Computed values

Task: estimate the r²SCAN+rVV10 result for ZrSe₄ in No. 2.
Answer: calculated band gap 0.42 eV

Q: What does r2SCAN give for the (100) surface plane of perovskite InCrO₃?
A: The surface energy is 1.71 J/m².

Q: What does r²SCAN+rVV10 give for Y₂Cr₂S₅ in No. 55 (remark: the magnetic order is undecided)?
A: The net magnetic moment is 0.00 μB per atom.

Task: estimate the DFT (HSE06) result for Mn₃MoO₆ in No. 146 (start: HSE06).
Answer: band gap of the HSE06 run from which G0W0 starts 2.03 eV

Task: estimate the r2SCAN result for ZnAl₃O₅ in No. 11.
Answer: formation energy -2.89 eV per atom

Q: What does r2SCAN give for CdGa₆GeAs₈ in No. 44?
A: The formation energy is -0.34 eV per atom.

Task: estimate the r2SCAN result for CaZn2O3 in P3m1.
Answer: volume 12.5 Å³ per atom

Task: estimate the HSE06 result for AgFeF₅ in No. 15.
Answer: mean altermagnetic splitting in HSE06 0.021 eV

Q: What does r2SCAN give for CaB₂TeO₆ in No. 14?
A: The formation energy is -2.31 eV per atom.

Q: What does r2SCAN give for the (001) surface plane of Fe₃Co₄ in No. 139?
A: The work function is 4.04 eV.

Q: What does r²SCAN+U give for Na₉Fe₄Mo₅O₂₄(PO₄) in No. 160?
A: The bulk modulus is 68 GPa.

Q: What does r²SCAN+rVV10 give for Ti₂AuZnSb₃ in No. 5?
A: The volume is 20.1 Å³ per atom.

Q: What does r2SCAN give for Co₂N (dicobalt nitride) in No. 58?
A: The largest atomic moment is 1.10 μB, the magnetisation is 0.00 T, the size of the spin polarisation at Fermi level is 0.00 % and the lead of parallel spins over the best other order is -28 meV per magnetic atom.

Task: estimate the r²SCAN+rVV10 result for the (01-11) surface of TlH3Br4 in R-3c.
Answer: surface energy 0.19 J/m²

Task: estimate the r2SCAN result for epsilon-NbN in P63/mmc.
Answer: net magnetic moment 0.00 μB per atom

Task: estimate the r²SCAN+rVV10 result for IrO₃ (iridium trioxide) in No. 136.
Answer: net magnetic moment 0.00 μB per atom

Q: What does LDA give for VPdAu in No. 44?
A: The shear modulus is 95 GPa and the Young's modulus is 251 GPa.

Task: estimate the HSE06 result for Tc₂As₃ in No. 2.
Answer: net magnetic moment 0.00 μB per atom

Task: estimate the r²SCAN+U result for Cu₂ZnMn(AsO₄)₂ in No. 2.
Answer: density 5.12 g/cm³ and energy above competing phases 55 meV/atom

Q: What does r2SCAN give for VMn₃C in No. 123?
A: The volume is 12.3 Å³ per atom.

Task: estimate the r²SCAN+DMFT at 600 K with a fixed double counting, paramagnetic result for ScTi3Mn8 in R3m (double counting: fixed, bands: r2scan, kelvin: 600).
Answer: paramagnet's gap by DMFT 0.0 eV and largest instantaneous local moment along one axis by DMFT 2.28 μB

Q: What does HSE06 give for K5Ag8TbF32 in P422 (remark: 4f moments left out)?
A: The net magnetic moment is 0.00 μB per atom.

Task: estimate the r2SCAN result for Re₂OsC in No. 186.
Answer: density 19.59 g/cm³, energy above competing phases 56 meV/atom, cohesive energy 7.73 eV/atom and states at Fermi level 0.38 per eV per atom

Q: What does r²SCAN+rVV10 give for Ta10Si3Bi6 in C2 (no spin)?
A: The volume is 22.9 Å³ per atom.